First-principles data

formula & space group & system & theory & remark & result \\
\hline
Pt5In & - & (010) film, about 12 Å thick & BLYP & - & density of states within about 0.2 eV of the Fermi level 0.966 states/eV per atom \\
InAuCuBi(11-20) surface & No. 156 & 8.7-Å-thick slab & MS-PBEl & - & density of states within about 0.2 eV of the Fermi level 0.548 states/eV per atom \\
CaMg$_{2}$Y$_{3}$(110) surface & No. 123 & 10.6-Å-thick slab & SG4 & - & density of states within about 0.2 eV of the Fermi level 1.475 states/eV per atom \\
KRuO$_{3}$(10-11) surface & No. 166 & 13.4-Å-thick slab & r2SCAN meta-GGA & - & density of states within about 0.2 eV of the Fermi level 0.484 states/eV per atom \\
RhPtPd$_{4}$(001) surface & No. 12 & 12.6-Å-thick slab & r2SCAN meta-GGA & - & density of states within about 0.2 eV of the Fermi level 2.082 states/eV per atom \\
Ag$_{2}$CuInS$_{4}$ & No. 82 & - & HSEsol & - & density of states within about 0.2 eV of the Fermi level 0.608 states/eV per atom \\
LaTi$_{2}$Rh$_{2}$(100) surface & No. 139 & 8.5-Å-thick slab & r2SCAN+D3(BJ)-ATM+SOC & - & density of states within about 0.2 eV of the Fermi level 1.296 states/eV per atom \\
Y5Cu4Al & P4/mmm & - & HSE06 hybrid DFT & - & density of states within about 0.2 eV of the Fermi level 0.496 states/eV per atom \\
CaAu$_{3}$Zn$_{3}$(0001) surface & No. 176 & 6.3-Å-thick slab & HSE06 hybrid DFT & doubtful & density of states within about 0.2 eV of the Fermi level 0.304 states/eV per atom \\
Au$_{6}$AgIn$_{3}$(100) surface & No. 11 & 8.2-Å-thick slab & r2SCAN meta-GGA & - & density of states within about 0.2 eV of the Fermi level 0.295 states/eV per atom \\
silver chloride & - & (001)-oriented slab, ≈8 Å thick, Ag → Rb substitution at the outermost Ag sites & DFT (PBEsol) & - & density of states within about 0.2 eV of the Fermi level 0.160 states/eV per atom \\
RuPd$_{2}$NiGe$_{2}$(001) surface & No. 137 & 12.7-Å-thick slab & DFT-LDA & - & density of states within about 0.2 eV of the Fermi level 0.958 states/eV per atom \\
LaAgCuGe2 & I-4m2 & (100) surface, 4.3 Å film & vdW-DF3-opt2 & - & density of states within about 0.2 eV of the Fermi level 0.496 states/eV per atom \\
Y$_{2}$ScAu & No. 44 & - & OFR2 & - & density of states within about 0.2 eV of the Fermi level 0.953 states/eV per atom; mean Fermi velocity 2.767 10⁵ m/s \\
Ba5Ca & Amm2 & - & MVS & - & density of states within about 0.2 eV of the Fermi level 1.306 states/eV per atom \\
Y$_{2}$CuGa & - & (110)-oriented slab, ≈7 Å thick, Ga → Al substitution at the outermost Ga sites & rev-vdW-DF2 & - & density of states within about 0.2 eV of the Fermi level 0.734 states/eV per atom \\